Relaxed structures from a DFT study of these cases:
- a Si dangling bond (backed by two C and one N) with added F near the interface of nitrided SiO2 on 4H-SiC(11-20)
- a Si dangling bond (backed by two C and one N) near the interface of nitrided SiO2 on 4H-SiC(11-20)

They can include metastable forms and reference structures, such as a clean host or a free molecule. Learned potentials proposed many of the starting structures, and made any amorphous part.

A periodic cell (C68FH4N12O60Si107, charge +1), relaxed in r2SCAN:
252
Lattice="10.6618 0 0 0 10.0772 0 0.2082 1.0451 27.3764" pbc="T T T"
C 2.751 2.162 0.54
Si 2.661 0.203 0.572
Si 0.978 2.911 0.599
Si 9.988 5.421 0.613
Si 8.036 0.43 0.701
Si 4.619 5.318 0.738
Si 6.223 7.848 0.682
Si 0.96 7.881 0.74
C 6.323 9.721 0.683
Si 6.291 2.883 0.756
N 0.913 4.677 0.804
N 1.029 9.641 0.831
N 7.874 2.178 0.892
N 6.24 4.636 0.87
N 4.652 7.069 0.885
N 10.036 7.17 0.864
C 8.966 4.698 2.045
Si 0.098 0.276 2.143
C 0.068 2.164 2.107
Si 8.939 2.808 2.142
Si 1.86 5.309 2.144
C 7.232 7.205 2.13
Si 9.003 7.839 2.136
C 3.642 9.693 2.111
C 8.984 9.738 2.137
Si 5.398 0.296 2.179
C 5.375 2.18 2.229
Si 3.61 2.777 2.175
C 3.621 4.675 2.187
Si 7.2 5.318 2.155
C 1.902 7.19 2.19
Si 3.674 7.788 2.179
Si 9.856 5.319 3.594
Si 2.744 0.251 3.69
Si 8.088 0.29 3.707
C 2.721 2.151 3.708
C 8.09 2.19 3.737
Si 0.947 2.787 3.688
Si 6.298 2.798 3.745
C 0.978 4.685 3.691
C 6.335 4.693 3.732
Si 4.554 5.306 3.716
C 4.548 7.207 3.743
C 9.857 7.223 3.709
Si 0.989 7.835 3.716
Si 6.324 7.833 3.705
C 0.96 9.725 3.721
C 6.31 9.723 3.713
C 8.982 4.695 5.146
C 3.689 4.66 5.241
Si 1.953 5.308 5.186
Si 8.958 7.869 5.229
Si 0.081 0.275 5.26
Si 5.416 0.262 5.259
C 0.072 2.168 5.252
C 5.408 2.156 5.28
Si 3.628 2.77 5.256
Si 8.969 2.789 5.276
Si 7.199 5.326 5.265
C 1.877 7.208 5.253
C 7.197 7.214 5.264
Si 3.654 7.83 5.267
C 3.635 9.717 5.253
C 8.959 9.739 5.258
Si 10.115 5.482 6.337
C 1.082 4.689 6.691
Si 2.741 0.265 6.806
C 2.727 2.157 6.81
C 8.062 2.165 6.847
Si 0.951 2.784 6.788
Si 6.276 2.768 6.828
C 6.304 4.661 6.822
Si 4.511 5.292 6.812
C 4.511 7.188 6.821
C 9.874 7.24 6.752
Si 6.288 7.812 6.807
Si 0.999 7.854 6.796
C 0.963 9.726 6.814
C 6.287 9.7 6.812
Si 8.062 10.328 6.814
F 9.607 4.693 7.678
Si 1.823 5.299 8.33
C 1.83 7.189 8.344
Si 8.95 7.761 8.35
C 5.377 2.136 8.363
C 10.687 2.154 8.358
Si 3.595 2.762 8.37
C 3.599 4.653 8.356
Si 7.033 5.282 8.427
C 7.166 7.156 8.35
Si 3.615 7.802 8.365
C 3.606 9.692 8.358
C 8.942 9.664 8.363
Si 5.386 10.314 8.355
Si 10.721 10.318 8.371
Si 8.855 2.602 8.498
C 8.65 4.451 8.836
C 2.691 2.128 9.915
Si 0.908 2.742 9.916
Si 6.221 2.723 9.935
C 0.897 4.635 9.883
Si 4.444 5.265 9.929
C 9.819 7.131 9.901
C 4.487 7.159 9.911
Si 0.942 7.781 9.898
Si 6.265 7.775 9.905
C 0.929 9.673 9.925
C 6.25 9.651 9.892
Si 8.028 10.241 9.944
Si 2.71 10.306 9.916
C 7.978 2.03 10.01
C 6.206 4.62 9.964
Si 9.788 5.25 10.098
Si 1.796 5.25 11.448
C 1.823 7.156 11.423
C 7.154 7.152 11.435
Si 5.372 10.293 11.435
C 5.341 2.118 11.455
C 10.677 2.107 11.456
Si 3.555 2.742 11.481
Si 8.885 2.695 11.535
C 3.572 4.635 11.457
Si 7.104 5.26 11.501
Si 3.607 7.78 11.464
Si 8.943 7.765 11.459
C 8.926 9.645 11.473
C 3.585 9.675 11.465
Si 10.699 10.282 11.492
C 8.873 4.598 11.576
Si 0.862 2.697 13.036
Si 6.217 2.741 13.019
C 0.897 4.601 12.999
Si 4.442 5.266 13.027
C 4.525 7.149 13.027
C 9.864 7.135 12.988
Si 0.97 7.764 12.993
Si 6.292 7.77 13.001
C 6.266 9.662 12.97
Si 2.68 10.314 13.024
Si 8.044 10.262 13.049
C 2.635 2.121 13.058
C 7.986 2.088 13.097
C 6.224 4.632 13.058
Si 9.811 5.25 13.05
C 0.927 9.652 13.09
N 10.547 1.978 14.344
N 5.188 2.113 14.283
N 3.457 4.601 14.335
N 1.99 7.08 14.251
N 7.298 7.109 14.296
Si 1.852 5.348 14.439
N 8.99 9.548 14.375
Si 5.321 10.428 14.398
Si 3.61 2.848 14.499
Si 7.207 5.352 14.511
Si 3.565 7.798 14.5
Si 8.911 7.79 14.473
C 3.623 9.662 14.499
Si 8.965 2.733 14.596
C 8.964 4.637 14.615
Si 10.579 10.303 14.588
H 3.111 10.017 15.404
O 6.342 10.093 15.589
O 6.417 4.902 15.839
O 0.888 5.134 15.752
O 9.618 7.085 15.78
H 8.403 2.223 15.863
O 4.172 7.293 15.915
O 3.111 2.498 16.021
Si 9.95 5.475 15.97
O 0.435 9.874 16.093
O 4.122 4.664 17.151
Si 6.385 10.002 17.177
Si 5.704 5.03 17.268
Si 3.307 3.301 17.441
Si 4.62 7.581 17.443
O 9.509 5.023 17.452
O 5.123 9.104 17.622
O 7.768 9.327 17.594
Si 0.522 9.965 17.731
O 6.39 1.403 17.775
O 5.817 6.549 17.789
O 0.355 1.438 18.125
O 1.869 3.566 18.093
O 6.378 3.983 18.284
O 1.956 9.453 18.273
O 4.196 2.479 18.527
O 3.397 7.332 18.463
O 10.076 9.124 18.575
Si 5.805 2.541 18.735
Si 0.922 2.642 19.028
Si 9.859 5.003 19.031
Si 8.522 9.264 19.017
O 0.416 6.041 19.315
Si 2.738 8.515 19.346
O 10.311 3.52 19.488
O 7.881 8.003 19.792
O 8.605 5.471 19.947
O 8.263 10.573 19.947
O 3.949 9.305 20.061
O 6.288 2.297 20.239
O 1.817 2.121 20.263
O 1.771 7.922 20.5
Si 0.654 6.791 20.736
Si 8.426 6.86 20.784
Si 7.206 1.183 20.973
O 9.895 7.401 21.236
Si 4.564 9.764 21.479
O 6.152 10.121 21.47
Si 2.359 1.822 21.739
O 3.752 1.027 21.846
O 1.05 5.703 21.875
O 7.455 6.638 22.046
O 8.059 1.95 22.121
O 1.178 0.973 22.464
O 4.299 8.566 22.533
O 2.654 3.165 22.603
O 9.699 4.102 22.621
O 7.016 4.216 22.932
Si 8.34 3.274 23.021
Si 0.195 5.145 23.135
Si 6.841 5.789 23.293
O 5.307 6.298 23.57
Si 4.951 7.878 23.834
O 10.184 6.365 23.925
O 6.401 8.54 24.041
Si 1.041 10.849 24.059
Si 2.33 3.398 24.17
O 1.216 4.549 24.23
O 10.158 10.715 24.44
O 1.943 9.6 24.506
O 8.609 2.797 24.556
O 7.697 5.984 24.666
O 1.668 2.067 24.811
O 8.902 8.269 25.004
O 7.577 10.537 25.005
O 3.62 3.759 25.063
Si 9.111 6.67 25.065
O 4.038 8.231 25.14
Si 8.916 1.343 25.175
Si 7.451 8.946 25.167
Si 2.882 9.192 25.749
O 9.576 6.146 26.527
Si 4.07 4.019 26.584
O 6.945 8.417 26.607
O 3.423 10.512 26.601
O 9.194 1.337 26.765
O 5.621 3.499 26.81
H 0.434 3.635 26.751
O 4.142 5.648 26.813
O 1.916 8.393 26.777
H 5.993 11.113 27.168

A periodic cell (C68FH4N12O60Si107, charge +1), relaxed in r2SCAN:
252
Lattice="10.6618 0 0 0 10.0772 0 0.2082 1.0451 27.3764" pbc="T T T"
C 2.726 2.133 0.549
Si 2.634 0.174 0.58
Si 0.951 2.884 0.619
Si 8.018 0.41 0.709
Si 9.946 5.395 0.664
Si 6.192 7.824 0.69
C 6.303 9.697 0.688
Si 6.27 2.86 0.762
N 0.869 4.648 0.842
Si 4.583 5.291 0.752
Si 0.93 7.851 0.755
N 1.004 9.612 0.845
N 7.856 2.161 0.905
N 6.208 4.612 0.879
N 4.619 7.041 0.897
N 10.006 7.145 0.893
C 0.048 2.136 2.128
C 8.936 4.681 2.118
C 7.199 7.181 2.14
C 3.617 9.662 2.118
C 8.962 9.713 2.148
Si 0.076 0.247 2.158
Si 5.375 0.269 2.181
C 5.351 2.152 2.231
Si 3.584 2.744 2.182
Si 8.919 2.79 2.163
C 3.57 4.643 2.2
Si 1.81 5.281 2.179
Si 7.165 5.295 2.168
C 1.865 7.16 2.212
Si 3.639 7.757 2.191
Si 8.972 7.813 2.161
Si 2.724 0.215 3.699
Si 8.07 0.269 3.715
C 2.704 2.117 3.721
C 8.081 2.17 3.745
Si 0.928 2.753 3.711
Si 6.281 2.767 3.742
C 0.921 4.65 3.747
C 6.266 4.66 3.715
Si 4.499 5.272 3.719
Si 9.806 5.312 3.719
C 9.818 7.207 3.746
Si 0.95 7.803 3.74
Si 6.285 7.811 3.709
C 0.939 9.694 3.736
C 6.289 9.7 3.714
C 4.509 7.17 3.751
C 8.854 4.678 5.239
Si 1.915 5.282 5.196
Si 7.081 5.296 5.24
C 3.626 9.664 5.249
Si 0.065 0.24 5.277
Si 5.405 0.236 5.262
C 5.411 2.131 5.276
C 0.075 2.153 5.286
Si 3.639 2.724 5.257
Si 8.942 2.773 5.297
C 3.657 4.623 5.268
C 1.831 7.16 5.28
C 7.149 7.192 5.266
Si 3.623 7.787 5.279
Si 8.915 7.855 5.252
C 8.938 9.724 5.268
Si 8.052 0.26 6.819
C 2.827 2.042 6.821
C 8.053 2.153 6.828
Si 1.087 2.608 6.808
Si 6.275 2.764 6.824
C 1.479 4.461 6.812
C 6.263 4.659 6.824
Si 4.509 5.277 6.827
Si 9.283 5.474 6.823
C 4.494 7.17 6.827
C 9.759 7.232 6.817
Si 0.936 7.766 6.822
Si 6.263 7.813 6.815
C 0.95 9.667 6.827
C 6.279 9.695 6.812
Si 2.764 10.253 6.816
F 10.684 4.7 7.148
C 0.072 2.157 8.34
C 5.416 2.13 8.369
Si 3.653 2.732 8.387
Si 8.921 2.777 8.369
C 3.714 4.628 8.407
C 8.764 4.682 8.421
Si 1.994 5.266 8.438
Si 7.042 5.298 8.431
C 1.838 7.146 8.352
C 7.136 7.193 8.361
Si 3.622 7.788 8.378
Si 8.909 7.846 8.389
C 3.625 9.665 8.375
C 8.936 9.719 8.368
Si 5.401 10.315 8.362
Si 10.723 10.321 8.377
C 2.724 2.132 9.916
C 8.056 2.149 9.921
Si 0.943 2.754 9.905
Si 6.274 2.763 9.92
C 0.935 4.646 9.869
Si 9.796 5.298 9.899
C 4.503 7.173 9.923
C 9.828 7.189 9.888
Si 0.951 7.793 9.899
Si 6.273 7.815 9.913
C 0.949 9.685 9.921
C 6.281 9.697 9.897
Si 2.729 10.31 9.92
Si 8.057 10.336 9.921
C 6.247 4.649 9.967
Si 4.513 5.279 9.963
C 5.383 2.149 11.44
C 10.714 2.134 11.441
Si 1.818 5.27 11.444
C 1.84 7.176 11.42
C 7.176 7.189 11.429
Si 8.961 7.809 11.444
Si 5.397 10.327 11.434
Si 3.592 2.764 11.477
Si 8.93 2.755 11.478
C 3.599 4.656 11.46
C 8.932 4.65 11.456
Si 7.156 5.293 11.474
Si 3.624 7.802 11.469
C 3.61 9.697 11.467
C 8.943 9.7 11.451
Si 10.722 10.312 11.487
C 8.023 2.134 13.049
Si 0.893 2.724 13.022
Si 6.253 2.776 13.001
C 0.925 4.628 12.984
C 6.264 4.666 13.038
Si 4.476 5.293 13.023
Si 9.843 5.29 12.977
C 4.549 7.176 13.027
C 9.885 7.177 12.967
Si 0.991 7.793 12.986
Si 6.316 7.803 12.996
C 6.293 9.697 12.965
Si 2.705 10.34 13.023
Si 8.071 10.305 13.027
C 2.668 2.147 13.052
C 0.951 9.681 13.084
N 2.012 7.108 14.244
N 10.575 2.008 14.328
N 5.224 2.145 14.27
N 3.487 4.627 14.329
N 7.322 7.142 14.289
Si 1.88 5.374 14.426
N 9.011 9.584 14.357
Si 5.348 10.459 14.392
Si 3.643 2.875 14.492
Si 7.238 5.383 14.491
Si 3.587 7.825 14.498
Si 8.934 7.823 14.455
C 3.65 9.69 14.496
Si 8.993 2.771 14.554
C 8.996 4.674 14.558
Si 10.6 10.332 14.579
H 3.14 10.046 15.403
O 6.356 10.117 15.592
O 0.914 5.155 15.736
H 8.412 2.27 15.817
O 6.458 4.929 15.827
O 9.646 7.114 15.757
Si 9.976 5.502 15.935
O 4.183 7.312 15.914
O 3.143 2.517 16.012
O 0.446 9.893 16.084
O 4.151 4.677 17.138
Si 6.395 10.013 17.178
Si 5.733 5.045 17.253
Si 3.331 3.317 17.434
O 9.53 5.05 17.419
Si 4.634 7.592 17.443
O 5.132 9.117 17.624
O 7.775 9.33 17.595
Si 0.53 9.97 17.724
O 6.407 1.411 17.784
O 5.836 6.563 17.782
O 0.376 1.445 18.116
O 1.891 3.575 18.086
O 6.404 3.994 18.269
O 1.958 9.442 18.269
O 4.216 2.499 18.526
O 3.414 7.332 18.465
O 10.081 9.136 18.573
Si 5.825 2.559 18.733
Si 0.933 2.655 19.015
Si 9.865 5.017 19.002
Si 8.527 9.273 19.018
O 0.425 6.042 19.318
Si 2.74 8.509 19.346
O 10.314 3.531 19.454
O 7.885 8.014 19.798
O 8.608 5.483 19.919
O 8.267 10.582 19.949
O 3.946 9.309 20.062
O 6.303 2.319 20.24
O 1.808 2.134 20.265
O 1.777 7.913 20.503
Si 0.655 6.787 20.743
Si 8.427 6.859 20.777
Si 7.208 1.192 20.972
O 9.895 7.397 21.24
Si 4.561 9.772 21.477
O 6.147 10.134 21.464
Si 2.348 1.82 21.739
O 3.745 1.033 21.843
O 1.04 5.707 21.896
O 7.457 6.625 22.039
O 8.059 1.948 22.13
O 1.173 0.959 22.463
O 4.295 8.576 22.535
O 2.635 3.16 22.61
O 9.687 4.107 22.639
O 7.004 4.21 22.937
Si 8.33 3.272 23.032
Si 0.184 5.148 23.156
Si 6.834 5.786 23.29
O 5.299 6.297 23.559
Si 4.939 7.875 23.833
O 10.179 6.356 23.971
O 6.39 8.531 24.048
Si 1.022 10.834 24.057
Si 2.312 3.382 24.177
O 1.206 4.539 24.245
O 10.136 10.708 24.433
O 1.909 9.578 24.517
O 8.591 2.789 24.568
O 7.683 5.978 24.67
O 1.649 2.049 24.811
O 8.887 8.256 25.042
O 7.561 10.523 25.02
O 3.604 3.733 25.071
Si 9.092 6.655 25.101
O 4.014 8.215 25.136
Si 8.899 1.332 25.181
Si 7.432 8.932 25.182
Si 2.854 9.167 25.755
Si 4.047 3.991 26.594
O 9.527 6.124 26.575
O 6.906 8.396 26.613
O 3.395 10.487 26.608
O 9.178 1.323 26.773
O 5.599 3.475 26.817
H 0.406 3.614 26.77
O 4.109 5.62 26.827
O 1.892 8.368 26.792
H 5.975 11.09 27.171

A periodic cell (C68FH4N12O60Si107, net moment 1 μB), relaxed in r2SCAN:
252
Lattice="10.6618 0 0 0 10.0772 0 0.2082 1.0451 27.3764" pbc="T T T"
C 2.746 2.156 0.544
Si 2.655 0.197 0.583
Si 0.97 2.907 0.609
Si 9.978 5.412 0.633
Si 8.031 0.428 0.71
Si 4.617 5.311 0.748
Si 6.217 7.842 0.691
Si 0.954 7.87 0.75
C 6.319 9.715 0.686
Si 6.289 2.879 0.763
N 0.907 4.673 0.797
N 1.024 9.633 0.832
N 7.872 2.175 0.889
N 6.239 4.631 0.87
N 4.645 7.064 0.882
N 10.028 7.166 0.861
Si 0.093 0.269 2.15
C 0.062 2.155 2.108
Si 8.935 2.809 2.15
C 8.966 4.696 2.059
Si 1.853 5.293 2.15
C 7.227 7.198 2.13
Si 8.998 7.833 2.142
C 3.638 9.684 2.113
C 8.979 9.732 2.135
Si 5.394 0.29 2.186
C 5.37 2.173 2.231
Si 3.606 2.772 2.184
C 3.617 4.669 2.187
Si 7.201 5.309 2.166
C 1.897 7.179 2.192
Si 3.667 7.778 2.185
Si 2.741 0.244 3.697
Si 8.083 0.285 3.709
C 2.72 2.141 3.712
C 8.084 2.178 3.733
Si 0.945 2.78 3.692
Si 6.296 2.796 3.749
C 0.983 4.659 3.678
C 6.321 4.689 3.731
Si 4.542 5.298 3.725
Si 9.867 5.318 3.653
C 4.544 7.2 3.743
C 9.847 7.225 3.706
Si 0.98 7.824 3.727
Si 6.32 7.822 3.712
C 0.957 9.718 3.723
C 6.306 9.715 3.715
C 3.672 4.661 5.244
C 8.941 4.658 5.155
Si 1.903 5.307 5.199
Si 8.96 7.866 5.237
Si 0.077 0.275 5.264
Si 5.414 0.259 5.261
C 0.069 2.165 5.257
C 5.406 2.153 5.281
Si 3.625 2.774 5.26
Si 8.956 2.788 5.278
Si 7.195 5.306 5.27
C 1.88 7.209 5.257
C 7.194 7.203 5.265
Si 3.65 7.824 5.269
C 3.637 9.711 5.255
C 8.953 9.739 5.258
Si 10.183 5.513 6.219
C 1.104 4.651 6.727
Si 2.743 0.261 6.805
C 2.733 2.145 6.812
C 8.058 2.156 6.848
Si 0.958 2.783 6.798
Si 6.277 2.768 6.827
C 6.292 4.658 6.826
Si 4.504 5.286 6.809
C 4.51 7.183 6.822
C 9.868 7.256 6.759
Si 6.288 7.804 6.804
Si 0.986 7.852 6.794
C 0.965 9.727 6.818
C 6.285 9.694 6.813
Si 8.062 10.326 6.815
F 9.64 4.78 7.68
Si 1.824 5.281 8.33
C 1.83 7.18 8.345
Si 8.954 7.761 8.339
C 5.378 2.133 8.365
C 10.689 2.148 8.362
Si 3.598 2.762 8.365
C 3.607 4.652 8.365
Si 7.047 5.279 8.416
C 7.166 7.157 8.351
Si 3.611 7.796 8.361
C 3.608 9.687 8.36
C 8.94 9.668 8.367
Si 5.386 10.312 8.352
Si 10.719 10.318 8.368
Si 8.867 2.621 8.477
C 8.676 4.467 8.795
C 2.693 2.127 9.916
Si 0.91 2.744 9.91
Si 6.229 2.729 9.928
C 0.901 4.634 9.895
Si 4.454 5.265 9.923
C 9.82 7.131 9.901
C 4.491 7.16 9.912
Si 0.943 7.776 9.891
Si 6.27 7.776 9.897
C 0.932 9.67 9.925
C 6.255 9.654 9.892
Si 2.711 10.305 9.91
Si 8.033 10.252 9.934
C 7.987 2.044 10.001
C 6.214 4.623 9.961
Si 9.789 5.247 10.082
Si 1.799 5.249 11.443
C 1.827 7.156 11.424
C 7.158 7.154 11.434
Si 8.947 7.766 11.449
Si 5.376 10.295 11.428
C 5.346 2.12 11.453
C 10.681 2.107 11.457
Si 3.561 2.744 11.473
Si 8.889 2.701 11.524
C 3.578 4.636 11.458
Si 7.112 5.26 11.491
Si 3.61 7.78 11.457
C 8.928 9.649 11.471
C 3.589 9.677 11.464
Si 10.702 10.283 11.486
C 8.88 4.601 11.573
Si 0.866 2.698 13.031
Si 6.221 2.743 13.011
C 0.903 4.602 13.002
Si 4.447 5.267 13.021
Si 9.817 5.252 13.041
C 4.53 7.149 13.027
C 9.869 7.138 12.987
Si 0.975 7.764 12.988
Si 6.297 7.771 12.994
C 6.27 9.664 12.968
Si 2.684 10.314 13.017
Si 8.048 10.265 13.04
C 2.639 2.121 13.057
C 7.99 2.09 13.093
C 6.229 4.634 13.056
C 0.93 9.653 13.09
N 10.552 1.98 14.345
N 5.194 2.115 14.283
N 3.463 4.602 14.337
N 1.994 7.082 14.254
N 7.302 7.112 14.296
Si 1.856 5.348 14.435
N 8.992 9.551 14.375
Si 5.324 10.43 14.389
Si 3.614 2.849 14.49
Si 7.212 5.354 14.502
Si 3.569 7.799 14.493
Si 8.916 7.791 14.465
C 3.627 9.663 14.496
Si 8.969 2.734 14.587
C 8.969 4.639 14.611
Si 10.582 10.305 14.58
H 3.115 10.019 15.4
O 6.337 10.095 15.591
O 6.426 4.909 15.84
O 0.894 5.138 15.755
O 9.619 7.088 15.78
H 8.407 2.229 15.858
O 4.171 7.3 15.918
O 3.116 2.501 16.019
Si 9.954 5.478 15.961
O 0.434 9.881 16.094
O 4.126 4.668 17.153
Si 6.386 10.004 17.174
Si 5.708 5.034 17.262
Si 3.31 3.303 17.433
O 9.517 5.029 17.45
Si 4.621 7.585 17.442
O 5.127 9.106 17.632
O 7.769 9.33 17.595
Si 0.521 9.969 17.728
O 6.395 1.403 17.78
O 5.816 6.551 17.793
O 0.358 1.441 18.134
O 1.875 3.568 18.094
O 6.379 3.987 18.283
O 1.954 9.454 18.275
O 4.198 2.481 18.523
O 3.401 7.337 18.469
O 10.076 9.13 18.579
Si 5.806 2.545 18.732
Si 0.928 2.647 19.03
Si 9.865 5.009 19.026
Si 8.522 9.269 19.017
O 0.421 6.046 19.317
Si 2.738 8.52 19.347
O 10.318 3.528 19.488
O 7.881 8.008 19.793
O 8.611 5.477 19.944
O 8.262 10.577 19.948
O 3.944 9.316 20.064
O 6.286 2.304 20.238
O 1.821 2.129 20.269
O 1.773 7.925 20.504
Si 0.655 6.795 20.74
Si 8.427 6.864 20.784
Si 7.204 1.19 20.973
O 9.895 7.409 21.234
Si 4.563 9.77 21.482
O 6.15 10.127 21.468
Si 2.359 1.828 21.747
O 3.753 1.034 21.852
O 1.046 5.708 21.88
O 7.454 6.64 22.042
O 8.059 1.958 22.118
O 1.179 0.974 22.466
O 4.299 8.568 22.53
O 2.652 3.17 22.611
O 9.698 4.105 22.623
O 7.014 4.221 22.928
Si 8.338 3.278 23.025
Si 0.191 5.151 23.143
Si 6.84 5.794 23.295
O 5.304 6.301 23.562
Si 4.947 7.88 23.838
O 10.176 6.369 23.928
O 6.397 8.539 24.04
Si 1.036 10.85 24.063
Si 2.328 3.402 24.181
O 1.215 4.555 24.231
O 10.149 10.722 24.431
O 1.938 9.601 24.507
O 8.603 2.799 24.556
O 7.695 5.987 24.664
O 1.66 2.07 24.809
O 8.895 8.272 25.001
O 7.571 10.538 24.988
O 3.619 3.758 25.069
Si 9.107 6.673 25.079
O 4.027 8.232 25.133
Si 8.908 1.343 25.179
Si 7.443 8.949 25.172
Si 2.874 9.192 25.759
O 9.57 6.146 26.532
Si 4.066 4.015 26.599
O 6.935 8.421 26.605
O 3.416 10.513 26.599
O 9.183 1.329 26.763
O 5.618 3.494 26.812
H 0.435 3.626 26.755
O 4.142 5.645 26.814
O 1.906 8.39 26.775
H 5.986 11.109 27.173
